compound, symmetry, functional, result
monoclinic AgCa2P, #11, r²SCAN shifted to the HSE06 gap, computed excess of the optical onset over the energy gap 0.43 eV; photon energy hν at the 10 per micron onset of direct absorption 1.04 eV; 589 nm absorption coefficient due to k-conserving transitions 40 per μm; theoretical maximum power conversion efficiency of a 0.5 μm thick solar cell from direct absorption 6.9 %
monoclinic W2Pr2O9, #14, DFT (r2SCAN), formation energy from the elements -2.98 eV/atom